Simulation summary

| crystal | space group | system | theory | result |
|---|---|---|---|---|
| Pb5MgSeTe5 | P3m1 | - | DFT-r2SCAN | V/N 32.5 Å^3/atom |
| Eu2H3F | P-3m1 | - | SevenNet-l3i5 (machine-learned potential) | elastic stiffness coefficient c44 19.93 GPa; Poisson's ratio from the Hill-averaged bulk and shear moduli 0.361; aggregate compressional wave velocity VP 3.429 km s⁻¹; aggregate shear-wave velocity VS 1.599 km s⁻¹; elastic Debye temperature θD 226.2 K |
| Sn2Ge2SSe3 | I4/mmm | at 1 GPa | SCAN | computed band gap Eg 0.00 eV |
| La2NiAl4Ge2 | I4/mmm | under biaxial strain of -1.2% in the (100) plane | DFT-r2SCAN | V/N 19.8 Å^3/atom |